## C6H8B2Se4 (space group No. 2)
rVV10 results
minimum optical phonon frequency ω_min at the Γ point (imaginary modes negative): 33.94 cm⁻¹

## Rh4AuMg3 (space group No. 123)
vdW-DF-cx results
remark: doubtful: it includes the strain energy of another functional's geometry
formation enthalpy: -0.24 eV/atom

## Mg2Pb2S3Se (space group No. 35)
GAM results
conduction-band effective mass: 0.52 mₑ

## NbPdSi (space group No. 62), under uniaxial strain of +2% in the [100] direction
rMGGAC results
density of states within about 0.4 eV of the Fermi energy: 0.520 states/eV per atom